First-principles data

crystal & system & functional & remark & result \\
\hline
hydroxylated α-cristobalite SiO2(101) (single silanols, 4.9 OH/nm²) & band of the symmetric C-H stretch of CH3 bonded to N (5 modes per cell) at the reacting site after the step Zr-O-H* + Hf(NMe2)4 → Zr-O-Hf(NMe2)3* + HNMe2 (earlier: ZrCl4 binds at O-H and loses Cl as HCl, then H2O replaces the grafted group's Cl with OH, releasing HCl (three times)), simulation cell of 1.6 nm² & rev-vdW-DF2 & the product may have lower forms & average length of the bonds undergoing the stretching vibration 1.110 Å \\
hydroxylated monoclinic HfO2(-111), with 2.3 terminal OH and 2.3 bridging OH per nm² & band of the Mo-O stretch of O bonded to Mo (one mode per cell) at the reacting site after the step O-H* + MoF6 → O-MoF5* + HF, 1.3 nm² cell & r2SCAN+rVV10 & such values missed their lab check in r2SCAN+rVV10; other bonds also changed, which the equation doesn't show; the product may have lower forms & harmonic normal-mode frequency 1014 cm^-1; harmonic frequency with H replaced by D 1013 cm^-1 \\